Computed values

compound  system  functional  remark  length of the breaking Al-N bond in the transition state [Å]  imaginary frequency of the transition state (magnitude, rigid slab) [cm⁻¹]  zero-point energy contribution to the forward activation barrier [eV]
reaction Al(Me-amd)(C2H5)* → Al(C2H5)* + Me-amd* on Al/Cu-terminated η2-CuAl(001) (axes b < c < a)  Me-amd: N,N'-dimethylacetamidinate  rev-vdW-DF2  -  3.14  29  0.01
reaction Al(CH3CH(CH2)CH3)(Me-amd)* → Al(CH3CH(CH2)CH3)* + Me-amd* on Al-terminated Ni2Al3(10-11)  Me-amd: N,N'-dimethylacetamidinate  rev-vdW-DF2  DFT didn't follow the whole path  2.61  106  0.02